Ti3Au3C2 [P63/mmc], (0001) surface | r2SCAN | surface energy: 0.91 J/m^2
perovskite CaMoO3 | r2SCAN | magnetization M: 0.00 μB per atom
SrHg2In [Cmcm] | r2SCAN+rVV10 | bulk elastic modulus: 48 GPa
WMoO6 [Pnma] | HSE06 | magnetization M: 0.00 μB per atom
Sc2O2Se [P63/mmc] | r2SCAN+rVV10 | ΔEf: -3.28 eV/atom
Lu2Hf2O7 (lutetium hafnate) [Cm], (201) slab | r2SCAN | surface energy: 1.08 J/m^2
LuO(OH) (lutetium oxyhydroxide) [Pmn21] | r2SCAN | elongation of the Wulff shape: 1.08 | equilibrium morphology flatness: 1.64 | percentage of total facet area from the dominant form in the equilibrium morphology: 30 % | area-averaged γ of the equilibrium crystal shape (ECS): 1.03 J/m^2
La2Pt5Bi3 [Ibam], (121) surface | r2SCAN | surface energy: 0.62 J/m^2